- monoclinic YSc$_{3}$O$_{8}$ (yttrium scandium oxide) in Cm, #8, under biaxial strain of -1.6% in the (010) plane: DFT-r2SCAN cell length a 12.65 angstrom, cell parameter along the b axis 3.525 angstrom, c-axis length 6.515 angstrom, D$_{calc}$ 4.431 g cm⁻³, ⟨d$_{NN}$⟩ 1.888 angstrom, shortest Sc–X distance (X in the first shell) 2.038 angstrom
- Ge5Si2C in P3m1, -0.75% uniaxial strain along [11-20]: DFT-PBEsol density of states within about 0.2 eV of the Fermi energy 0.094 states/eV per atom, strain energy per atom 0.449 meV/atom, σ (uniaxial, tension positive) -0.984 GPa